Calculated properties

| crystal | case | theory | remark | interaction energy (2.2 Å apart) [eV] | interaction energy (2.4 Å apart) [eV] | interaction energy (2.6 Å apart) [eV] | interaction energy (2.8 Å apart) [eV] | interaction energy (3 Å apart) [eV] | interaction energy (3.25 Å apart) [eV] |
|---|---|---|---|---|---|---|---|---|---|
| isolated neutral Ar–Cd diatomic system | zero of energy at infinitely separated atoms, lowest electronic state obtained | scalar-relativistic PBE0 | not checked against measurements | 2.067 | 1.160 | 0.658 | 0.372 | 0.207 | 0.095 |